Computed values

Task: estimate the ωB97M-V//ωB97X-D3(BJ) result for the gas-phase dissociation CH2CN → CHCN + H (parent molecule: cyanomethyl radical) (remark: not checked against measurements).
Answer: dissociation energy at 0 K 4.40 eV

Q: What does PBE0-D3(BJ)//ωB97X-D3(BJ) give for the gas-phase bond fission of SiHClBr₂ yielding SiHBr₂ + Cl (remark: not checked against measurements)?
A: The dissociation energy at 0 K is 4.50 eV.

Q: What does r2SCAN-D4//ωB97X-D3(BJ) give for the gas-phase bond fission of SO₂F₂ yielding SOF₂ + O (remark: not checked against measurements)?
A: The dissociation energy at 0 K is 4.30 eV.

Task: estimate the B2GP-PLYP-D3(BJ)//ωB97X-D3(BJ) result for the gas-phase dissociation IrO2I → IrO2 + I (remark: not checked against measurements).
Answer: dissociation energy at 0 K 2.75 eV

Task: estimate the B2GP-PLYP-D3(BJ)//ωB97X-D3(BJ) result for the gas-phase dissociation RhCp(C2Me2)(CO) → Rh(C2Me2)(CO) + Cp (C2Me2: 2-butyne) (remark: not checked against measurements).
Answer: dissociation energy at 0 K 3.77 eV

Task: estimate the r2SCAN-D4//ωB97X-D3(BJ) result for the gas-phase dissociation RhMeCl → RhCl + CH3 (remark: not checked against measurements).
Answer: dissociation energy at 0 K 2.21 eV

Task: estimate the B2GP-PLYP-D3(BJ)//ωB97X-D3(BJ) result for the gas-phase dissociation RuMeF3 → RuF3 + CH3 (remark: not checked against measurements; a ground state's spin is unsure).
Answer: dissociation energy at 0 K 2.05 eV

Q: What does ωB97M-V//ωB97X-D3(BJ) give for the gas-phase dissociation SiH3(nPr) → SiH3 + nPr (remark: not checked against measurements)?
A: The dissociation energy at 0 K is 3.64 eV.

Task: estimate the ωB97M-V//ωB97X-D3(BJ) result for the gas-phase dissociation MoF3(NH2) → MoF3 + NH2 (remark: not checked against measurements).
Answer: dissociation energy at 0 K 2.87 eV

Q: What does ωB97M-V//ωB97X-D3(BJ) give for the gas-phase dissociation SiH2F(NsBu2) → SiHF(NsBu2) + H (remark: not checked against measurements)?
A: The dissociation energy at 0 K is 4.07 eV.

Task: estimate the B2GP-PLYP-D3(BJ)//ωB97X-D3(BJ) result for the gas-phase dissociation GaHMe → GaMe + H (remark: not checked against measurements).
Answer: dissociation energy at 0 K 1.54 eV

Task: estimate the CCSD(T)//ωB97X-D3(BJ) result for the gas-phase dissociation YMe2 → YMe + CH3 (remark: not checked against measurements).
Answer: dissociation energy at 0 K 2.24 eV

Q: What does PBE0-D3(BJ)//ωB97X-D3(BJ) give for the separation of gas-phase W(NH₃) into neutral W and NH₃ fragments (remark: not checked against measurements; a ground state's spin is unsure)?
A: The dissociation energy at 0 K is 0.76 eV.

Q: What does ωB97M-V//ωB97X-D3(BJ) give for the gas-phase dissociation AlBr3(NHMe2) → AlBr3 + HNMe2 (remark: not checked against measurements)?
A: The dissociation energy at 0 K is 1.83 eV.

Q: What does r2SCAN-D4//ωB97X-D3(BJ) give for the gas-phase dissociation C3H6 → allyl + H (parent molecule: propene, allyl: allyl radical) (remark: not checked against measurements)?
A: The dissociation energy at 0 K is 3.42 eV.

Task: estimate the ωB97M-V//ωB97X-D3(BJ) result for the gas-phase dissociation nPrCHO → CH3CH2CHCHO + H (parent molecule: butanal) (remark: not checked against measurements).
Answer: dissociation energy at 0 K 3.79 eV

Task: estimate the CCSD(T)//ωB97X-D3(BJ) result for the gas-phase dissociation GaCl(OEt) → GaCl + OEt (remark: not checked against measurements; a structure keeps a stray imaginary mode).
Answer: dissociation energy at 0 K 1.51 eV

Q: What does PBE0-D3(BJ)//ωB97X-D3(BJ) give for the gas-phase dissociation ZnH(OtBu) → Zn(OtBu) + H (remark: not checked against measurements)?
A: The dissociation energy at 0 K is 3.30 eV.

Task: estimate the CCSD(T)//ωB97X-D3(BJ) result for the gas-phase dissociation NH3 → NH2 + H (remark: not checked against measurements).
Answer: dissociation energy at 0 K 4.53 eV

Q: What does CCSD(T)//ωB97X-D3(BJ) give for the gas-phase bond fission of SiCl(OH)₂ yielding Si(OH)₂ + Cl (remark: not checked against measurements)?
A: The dissociation energy at 0 K is 2.65 eV.

Q: What does CCSD(T)//ωB97X-D3(BJ) give for the gas-phase bond fission of SeOF₂ yielding SeF₂ + O (remark: not checked against measurements)?
A: The dissociation energy at 0 K is 4.54 eV.

Q: What does ωB97M-V//ωB97X-D3(BJ) give for the fragmentation of MoBr into molybdenum and bromine atoms in the vapor phase (remark: not checked against measurements; includes a large, rough spin-orbit shift)?
A: The dissociation energy at 0 K is 3.21 eV.

Q: What does ωB97M-V//ωB97X-D3(BJ) give for the gas-phase dissociation GeH2(SMe2) → GeH(SMe2) + H (remark: not checked against measurements)?
A: The dissociation energy at 0 K is 2.98 eV.

Q: What does B2GP-PLYP-D3(BJ)//ωB97X-D3(BJ) give for the gas-phase dissociation ZnEt(NH2) → ZnEt + NH2 (remark: not checked against measurements)?
A: The dissociation energy at 0 K is 3.53 eV.